Task: estimate the vdW-DF-C09 result for the (101) facet of SrGa6 (P4/nbm) (11.9 Å film).
Answer: density of states within about 0.2 eV of the Fermi level 0.331 states/eV per atom